Calculated properties

Within r2SCAN, a Ga atom (bonded to 5 O; 2.53 Å from the defect) at interstitial H (charge -1; as a hydroxyl; nearest metals Ga at 2.4 Å, Ga at 2.5 Å, Ga at 2.7 Å, Ga at 3.3 Å and Ga at 3.3 Å) in Ga2O3 with an amorphous structure (remark: such values missed their lab check; a learned potential made the glass; metals trap two of the electrons; includes a lasting rearrangement of the glass) is found to have a ⁷¹Ga quadrupole coupling C_Q (eQV_zz/h) of -16.7 MHz and an asymmetry parameter η of the electric field gradient tensor of 0.27. A defect pair of Sn at a substitutional site and Te at a substitutional site in silicon-I (charge +1, spin 1/2, about C3v symmetry, nucleus: Si with 4 Si at 2.35 to 2.36 Å, 5.76 Å from the atom with the most spin, mean of 6 alike) was studied in HSE06 (remark: probably depends on the cell's size; the isotropic part lacks core polarization), where its eigenvalue of A(²⁹Si) closest to zero equals -19.0 MHz, its ²⁹Si A-tensor principal component of second-largest magnitude equals -19.0 MHz and its largest-magnitude principal component of A(²⁹Si) equals -20.1 MHz. Within HSE06, W on Ba's site in rhombohedral BaTiO3 in R3m (remark: this charge state isn't settled) is found to have a W–O nearest-neighbour bond length for charge +4 of 1.68 angstrom, a magnitude of the W displacement from its lattice site for defect charge +4 of 1.10 angstrom, a W–O nearest-neighbour bond length for charge +3 of 1.70 angstrom, a magnitude of the W displacement from its lattice site for defect charge +3 of 1.00 angstrom, a W–O nearest-neighbour bond length for charge +2 of 1.89 angstrom and a magnitude of the W displacement from its lattice site for defect charge +2 of 1.34 angstrom. Within r2SCAN+rVV10, a single Y atom adsorbed on a free-standing 1H-MoS2 monolayer containing one substitutional Nb at one Mo site (saddle-point geometry for through-sheet diffusion) is found to have a minimum Y–Nb separation of 2.81 angstrom and a deformation energy of the sheet of 8.25 eV. Within r2SCAN, a defect pair of a B atom occupying an Al lattice site and a vacancy on the N sublattice in wurtzite aluminum nitride in P63mc, No. 186 (charge +1, Cs symmetry, atom: the defect's B, with 3 N as neighbours) is found to have an on-site IFC along the stiffest principal axis (rest of the lattice fixed) of 26.4 eV/Å², an intermediate principal value of the onsite force-constant tensor Φii (all other atoms clamped) of 26.2 eV/Å² and an on-site force constant along the softest direction (all other atoms fixed) of 16.2 eV/Å². Within harmonic transition-state theory on r2SCAN+rVV10//rev-vdW-DF2, the reaction Ru(CH2CHCH2)2(cod)* → Ru(CH2CHCH2)(cod)* + CH2CHCH2* on Ru(0001) precovered with 7.5 CO per nm² (1.59 nm² cell, cod: 1,5-cyclooctadiene) (remark: the same calculation in rev-vdW-DF2 missed its lab check on clean surfaces' barriers; the barrier may be too high, as the path starts above the reactants' lowest state; the saddle has no imaginary mode on a rigid slab; a lower path may have been missed; the saddle is mainly another motion than the bond's breaking; may be too fast, as any rise to the separated fragments isn't counted) is found to have a 200 °C forward rate constant, log10(k/s⁻¹) of 5.4, a 300 °C forward rate constant, log10(k/s⁻¹) of 6.8 and a 400 °C forward rate constant, log10(k/s⁻¹) of 7.7. Within r2SCAN+rVV10 + harmonic transition-state theory on rescaled rev-vdW-DF2 geometries and vibrations, inward H diffusion at the FM Ni(100) surface (H at 1.8 at./nm², from its strongest binding site on the surface to its strongest within 2.15 Å below it, uncorrected for tunneling) (remark: the same calculation in rev-vdW-DF2 missed its lab check) is found to have a log₁₀ rate constant (s⁻¹) at 200 °C of -0.8, a log₁₀ rate constant (s⁻¹) at 300 °C of 1.6 and a log₁₀ rate constant (s⁻¹) at 400 °C of 3.2. A C atom (bonded to 3 H and N) of intact adsorbed MeNH2 on Ir(111)-(2×2) with 0.25 ML of O in fcc sites (at a coverage of 0.98/nm²) was studied in PBEsol ΔSCF on r2SCAN+rVV10 geometries (remark: not checked against measurements), where its core-level C 1s binding-energy shift (relative to C bonded to 3 H and N in gaseous MeNH2, after adding the adsorbate-free surface's work function) equals -0.41 eV. Within PBE0-D3(BJ)/SMD//B3LYP-D4, the acetic acid attack in water that cleaves the Mo–O bond of a MoO2(OH)-OMoO2OH cluster used to model MoO3 (3 further explicit waters, etchant at 1 mol/L, a second alternative to the lowest path found, a path on which the metal first binds the new group) (remark: this method missed its lab check; the metal has fewer neighbors than in many solids, so may react far more easily than its film; the metal may hold too few waters; ωB97M-V's barriers on metals are below measured ones; forms with a further bridge, which can be much lower, were left out) is found to have a Gibbs free energy of activation ΔG‡ at 25 °C for the greatest climb from the reactants or any previously reached minimum of 46.4 kJ mol⁻¹. Within r2SCAN molecular dynamics, the recoil ejection of Hf from the surface of OH-covered amorphous HfO2 (6.7 nm⁻²) whose OH was then replaced by Cl at 3.3 nm⁻² (kick along the outward normal to the Hf atom, which has 5 Hf-O and 2 Hf-Cl bonds to the surface and lies 3.39 Å below the highest atom, 1.19 nm² cell at 0 K, one trajectory after a recoil of 15.57 eV, the departing fragment being the kicked atoms with any ligands that hung on them, less any that have broken away) (remark: may be off, as the trajectory didn't conserve energy well; a learned potential made the glass) is found to have a drag-back force on the escaping fragment at 166.49 fs of 1.84 eV/Å, a drag-back force on the escaping fragment at 210.94 fs of 0.41 eV/Å, a drag-back force on the escaping fragment at 257.84 fs of -0.30 eV/Å, a drag-back force on the escaping fragment at 309.67 fs of 1.40 eV/Å, a drag-back force on the escaping fragment at 404.06 fs of -2.92 eV/Å and a drag-back force on the escaping fragment at 458.55 fs of -2.96 eV/Å. A defect pair of a Hf atom occupying an Al lattice site and a vacancy on the Al sublattice in theta-aluminum oxide (charge +1, spin 3/2, on the Al site with 4 O at a mean 1.77 Å and the Al site with 4 O at a mean 1.77 Å, about Cs symmetry, nucleus: Al with 6 O at 1.87 to 2.00 Å, 1.89 Å from the atom with the most spin, mean of 2 alike) was studied in r2SCAN on HSE06 geometries (remark: the ground state is unsure; the isotropic part lacks core polarization), where its ²⁷Al isotropic hyperfine coupling constant equals -7.61 MHz and its b(²⁷Al) = (A∥ − A_iso)/2 equals 0.31 MHz. Within r2SCAN, Y at the Σ7 (321)[-111] STGB of bcc Mo (solute on the most highly compressed Mo site, 0.93 nm² of boundary per solute atom) (remark: this method missed its lab check) is found to have a segregation energy ΔE_seg from a bulk Mo substitutional site (negative if bound) of 0.09 eV. Within HSE06 on r2SCAN geometries, an H that isn't a hydroxyl's at an O vacancy holding one H (charge 0; with one electron trapped on metals) in a-InZnO (In:Zn = 1:2) (remark: not checked against measurements; a learned potential made the glass; such forms are almost never the stable ones; most sites may ionize in a larger cell) is found to have a mean value of the isotropic ¹H hyperfine parameter over 9 sites of 26 MHz, a minimum isotropic ¹H hyperfine coupling constant over 9 sites of 7.0 MHz, an A_iso(¹H) (maximum of 9 sites) of 101 MHz and a 1σ width of the distribution of ¹H isotropic hyperfine couplings over 9 sites of 29 MHz. gaseous Mo(C2H4)(CO)3 (name: tricarbonyl(ethylene)molybdenum) was studied in G0W0@ωB97X-D3(BJ)//ωB97X-D3(BJ) (remark: not checked against measurements), where its EB of occupied level 13 (numbered from the HOMO, degenerate levels grouped) equals 16.6 eV, its EB of occupied level 14 (numbered from the HOMO, degenerate levels grouped) equals 17.9 eV, its EB of occupied level 15 (numbered from the HOMO, degenerate levels grouped) equals 18.4 eV, its EB of occupied level 16 (numbered from the HOMO, degenerate levels grouped) equals 20.0 eV, its EB of occupied level 17 (numbered from the HOMO, degenerate levels grouped) equals 24.8 eV and its EB of occupied level 18 (numbered from the HOMO, degenerate levels grouped) equals 33.4 eV. Within rev-vdW-DF2, gaseous AlC11H29OSi2, the monomer of Al2(CH2SiMe3)4(OiPr)2 (CH2SiMe3 has SMILES C[Si](C)(C)[CH2-]) (from the crystal structure (P-1, Z = 2, primitive cell), In-analogue packing assumed (hypothetical)) is found to have a permanent electric dipole moment (μ) of 1.25 D. polar o-phase (Pca21) ZrO2 containing uncompensated O vacancies at a site concentration of 3.12% ((001) film, 0% biaxial strain, Zr32O62 supercell, uniform switching with O crossing the cation planes via Pbcm) was studied in r2SCAN+rVV10, where its mean anion travel with respect to the cation sublattice equals 0.692 angstrom and its effective anion charge averaged over the switching path equals -2.02 e. Within G0W0 from r2SCAN + r2SCAN relaxation energies, an Ag atom occupying a Nb lattice site in B-niobium(V) oxide (remark: less sure for a partly filled d or f shell; the host's gap is unsure; not converged with the cell's size; not checked against measurements) is found to have a transition level ε(-3/-4) measured from the VBM of 2.80 eV. Within r2SCAN molecular dynamics, a lattice N atom given an initial recoil energy in GaN (gallium(III) nitride) in P63mc, No. 186 (wurtzite, PKA bonded to 4 Ga, 192-atom supercell at 0 K, recoil direction [-0.37 1 -0.63 0.32], 20° from the direction to a bonded neighbor, impact parameter 0.7 Å with the Ga atom 1.8 Å ahead, single trajectory at a PKA energy of 29.7 eV) is found to have a distance between the recoiling atom and its original site 2.78 fs into the recoil of 0.55 angstrom, a distance between the recoiling atom and its original site 3.92 fs into the recoil of 0.74 angstrom, a distance between the recoiling atom and its original site 5.11 fs into the recoil of 0.91 angstrom, a distance between the recoiling atom and its original site 8.22 fs into the recoil of 1.11 angstrom, a distance between the recoiling atom and its original site 12.12 fs into the recoil of 1.36 angstrom and a distance between the recoiling atom and its original site 17.91 fs into the recoil of 1.90 angstrom. the vapor-phase conversion of NbH3F2 and AlH3 into NbH4F and AlH2F by exchange of ligands was studied in collision-limit rate theory on ωB97M-V//ωB97X-D3(BJ) (remark: not checked against measurements; no saddle was found, and the real rate may be far lower; the pair may be trapped as a complex), where its upper bound on log10 k_HPL at 100 °C (k in cm³/molecule/s) equals -13.9, its upper bound on log10 k_HPL at 200 °C (k in cm³/molecule/s) equals -12.6, its upper bound on log10 k_HPL at 300 °C (k in cm³/molecule/s) equals -11.8 and its upper bound on log10 k_HPL at 400 °C (k in cm³/molecule/s) equals -11.2. Interstitial H in cubic BAs in F-43m (net spin 1 μB at charge 0 and 0 μB at charge -1, in a metastable form at charge 0) was studied in r2SCAN, where its mass-weighted atomic displacement between the relaxed 0 and -1 charge states equals 1.84 amu^½ Å and its largest atom displacement on changing charge state, 0/-1 equals 0.41 angstrom. Within harmonic transition-state theory on RPBE//rev-vdW-DF2, the reaction TiCpCl3* → Ti(cyclo[CCHCHCHCH])Cl3* + H* on Al-terminated γ-TiAl(110) precovered with 7.3 CH3 per nm² (supercell area of 1.37 nm²) (remark: the surface itself rearranges; may include the slab's own magnetism; the layer rearranges into a lower form than its reference; the barrier may be too high, as the path starts above the reactants' lowest state; counts from the reactant's rearranged layer; the top may be too high, as its layer is in a higher form than the reactant's; a lower path, on which other bonds change too, may exist; may be too fast, as any rise to the separated fragments isn't counted; the reactant is unbound in this method, so this means little) is found to have a 200 °C forward rate constant, log10(k/s⁻¹) of -22.1, a 300 °C forward rate constant, log10(k/s⁻¹) of -16.2 and a 400 °C forward rate constant, log10(k/s⁻¹) of -12.0. Within LAK on r2SCAN geometries, an O atom (bonded to 1 In and 3 Zn at 1.87 to 2.27 Å) in amorphous indium gallium zinc oxide with an atomic ratio of In:Ga:Zn = 5:1:6 (sample 5, generated by quenching, no defect introduced) (remark: such values missed their lab check; a learned potential made the glass) is found to have an electric quadrupole coupling constant C_Q of the O-17 nucleus of 2.40 MHz. Within PBE0-D3(BJ)/SMD//B3LYP-D4, Si–Si bond cleavage in the silicon cluster model Si(SiH3)2F-SiH3 by OH⁻ in the presence of N(CH3)4⁺ in aqueous solution (reactants plus 3 explicit H2O, preformed etchant complex conc. 1 M, associative mechanism) (remark: this method missed its lab check; in ωB97M-V/SMD it lies below a neighboring minimum, so is no barrier from that side; a structure keeps a stray imaginary mode) is found to have a free energy of TS1 (Si–O formation with H transfer) relative to the isolated reactants at 25 °C of 17.8 kJ mol⁻¹. Pt_i diffusion in anatase titania (path: the lowest for long-range travel, charge +2) was studied in r2SCAN (remark: not checked against measurements), where its diffusion barrier at -1.5% volume change under isotropic (hydrostatic) strain equals 1.778 eV, its diffusion barrier at +1.5% volume change under isotropic (hydrostatic) strain equals 1.626 eV, its hopping barrier for (001) biaxial strain of -2% equals 1.666 eV, its hopping barrier for (001) biaxial strain of +2% equals 1.656 eV, its migration energy at -1% strain under uniaxial stress along [100], most favorable orientation equals 1.630 eV and its migration energy at +1% strain under uniaxial stress along [100], most favorable orientation equals 1.632 eV. Within ωB97M-V//ωB97X-D3(BJ), the gas-phase abstraction Ir(EtCp)(CO)2 + Cl → Ir(cyclo[C(CH2CH2)CHCHCHCH])(CO)2 + HCl (remark: this method missed its lab check on activation energies; the saddle lies below the separated products) is found to have an activation enthalpy at 298 K relative to the separated reactants on the doublet surface of -14.9 kJ mol⁻¹. Within RPBE, InAs (indium(III) arsenide) in F-43m, No. 216 (relaxed [100] tensile loading at a fixed hydrostatic pressure of −2 GPa, stress and strain measured from equilibrium at that pressure) (remark: not checked against measurements) is found to have a tensile σ_ideal (first true-stress peak) of 9.97 GPa and an engineering strain corresponding to the ideal tensile strength of 35 %. Within RPBE on rescaled r2SCAN geometries, cleavage through a sheet of Si on Cu sites in the (100) plane of Cu in Fm-3m (3.92 Si per nm² or 1 per 4 primitive cells of the plane, neutral cell, cut between atomic planes 1.79 Å apart) (remark: the same calculation in r2SCAN missed its lab check) is found to have a segregation energy per Si atom from the bulk to the relaxed fracture surface (negative for an embrittler) of -0.16 eV and a relative change in relaxed work of separation with respect to the pure crystal of -3.7 %. the homogeneous gas-phase protolytic reaction between Pt(CH3)2(CO)2 and HBr producing Pt(CH3)Br(CO)2 and CH4 was studied in ωB97X-D3(BJ), where its activation entropy at 298 K and 1 bar relative to the separated reactants on the singlet surface equals -146.2 J/(mol K) and its ZPVE term in the enthalpy barrier for the singlet channel with respect to infinitely separated reactants equals 1.0 kJ mol⁻¹. Within PBE0-D3(BJ)/SMD//B3LYP-D4, the aqueous cleavage of the Si-O bond of Si(OH)F2-OSiH3 (a cluster model of SiO2) by OH⁻ (no further explicit waters, etchant at 1 mol/L, associative path) (remark: this method missed its lab check; the change with temperature is unreliable; with so few waters the barrier may be far off) is found to have a log10 of the reaction rate per bond in 1/s from the Eyring equation at 80 °C with 1 M etchant of 1.6. Within r2SCAN, a Ga atom (neighbours O at 1.83, 1.90 and 1.95 Å; H at 1.54 Å; nearest metal Ga at 2.71 Å; 1.54 Å from the defect) at interstitial H (charge -1; as H on metal; nearest metals Ga at 1.5 Å, Ga at 2.7 Å, Ga at 2.8 Å, Ga at 3.2 Å and Zn at 3.3 Å) in amorphous InGaZnO4 with a low mass density of 5.53 g cm⁻³ (remark: such values missed their lab check; a learned potential made the glass; usually not the lowest form at this charge; includes a lasting rearrangement of the glass) is found to have a ⁷¹Ga quadrupole coupling C_Q (eQV_zz/h) of 32.9 MHz and an asymmetry parameter η of the electric field gradient tensor of 0.71. the gas-phase dissociative ionization e⁻ + SbH2(OSiMe3) → SbH2⁺ + OSiMe3 + 2 e⁻ was studied in PBE0-D3(BJ)//ωB97X-D3(BJ) (remark: not checked against measurements), where its thermodynamic energy threshold E_thr at 0 K equals 12.00 eV. Within RPBE on rescaled r2SCAN geometries, an extra S atom in amorphous TiSi (in one cell, at the most stable site, with nearby atoms Ti 2.36, Ti 2.39, Ti 2.41, Ti 2.43, Ti 2.50 Å away, without zero-point energy) (remark: not checked against measurements; a site's energy may be too low, if the glass itself settled; a most stable site has a host atom moved to another place, and a lower one may have been missed; a learned potential made the glass) is found to have a solution energy E_sol at the lowest-energy site (per atom, referenced to triplet S2 gas) of -1.67 eV.